Simulation summary

Q: What does r2SCAN give for the (103) face of Au2Si2Tb (I4/mmm, No. 139) (Au termination above Si)?
A: The surface energy is 0.9 J/m2.

Task: estimate the r2SCAN result for SrGa$_{2}$(10-10) (P6/mmm, no. 191) (outermost layer half a layer of Sr, subsurface Ga).
Answer: surface energy 1.1 J/m2

Q: What does r²SCAN+rVV10 give for Ag$_{2}$GeTeS$_{2}$(100) (Imm2, no. 44) (outermost layer Ag$_{2}$GeTeS$_{2}$, subsurface Ag$_{2}$GeTeS$_{2}$)?
A: The surface energy is 0.4 J/m2.

Task: estimate the r2SCAN result for SrMgSi(101) (Pnma, no. 62) (outermost layer SrSi, subsurface Sr).
Answer: surface energy 0.7 J/m2